DFT results

Formula & Space group & Method & Remark & ω_max(Γ) [cm-1] \\
\hline
tetragonal AgPS₂ & #99 & GAM & without LO-TO splitting & 581 \\